Calculated properties

La4Cs4SeS3Te4 (R3m) / SG4 / mixing energy relative to LaCsSeTe and LaCsSTe in the R3m structure: 1.158 meV per atom